| formula | space group | system | functional | remark | electron affinity [eV] |
|---|---|---|---|---|---|
| P | No. 164 | 2D form, 2 layers | HSE06+D3(BJ) | - | 4.2 |
| Cd4ZnSTe4 | Imm2 | (100) surface, 4.4 Å film | HSE06 | - | 3.3 |
| Na2LiCoH6(110) surface | No. 225 | 4.9 Å film | SOGGA | - | 2.0 |
| CuMoO4 | Cmcm | (110) surface, 4.8 Å film | PBEsol | - | 7.1 |
| MgHg2Te3 | Imm2 | (100) surface, 9.2 Å film | TASK | - | 3.6 |
| RbNaSe(100) surface | No. 129 | 9.6 Å film | HSE06 | - | 1.6 |
| ordered In0.8Ga0.2As0.2Sb0.8(100) surface | No. 44 | 9.0 Å film | HISS | - | 3.9 |
| InGeS3 | No. 12 | 2D form, 1 layer | PBEsol+D3(BJ) | - | 4.6 |
| SrSn2Se3 | - | (010) film, about 11 Å thick (on the ordered crystal's own axes) | HSE06 | - | 3.4 |
| Fr2PtH2(100) surface | No. 139 | 8.8 Å film | HISS | - | 1.3 |
| CaYCuTe3 | P21/m | (010) surface, 6.3 Å film | BLYP | - | 3.4 |
| KAuI4(001) surface | No. 14 | 13.5 Å film | PBEsol | - | 4.9 |
| Si | P21/m | (010) surface, 3.8 Å film, hydrogen-capped | HLE16 | - | 3.3 |
| Pb5SnSe6 | No. 38 | 2D form, 1 layer | rev-vdW-DF2 | doubtful | 3.3 |
| SiSTe | P21/c | sheet, 2 layers | r2SCAN+rVV10 | - | 3.5 |
| Sb2SSeTe | No. 12 | 2D form, 2 layers | HSE06+D3(BJ) | - | 4.6 |